DFT results

Task: estimate the PET-MAD, by classical dynamics result for Al2Cu2P7Si3 (C2, no. 5) (temperature: 1200).
Answer: mean linear thermal expansion from 300 K to 1200 K in dynamics under a universal potential 6.8 10⁻⁶/K

Task: estimate the PET-MAD result for Ca4P6Rh6Tl (Im-3m, no. 229) (temperature: 1200).
Answer: mean linear thermal expansion from 300 K to 1200 K in dynamics under a universal potential 14.3 10⁻⁶/K and largest less least expansion among the cell's axes, from 300 K to 1200 K, in dynamics under a universal potential 0.0 10⁻⁶/K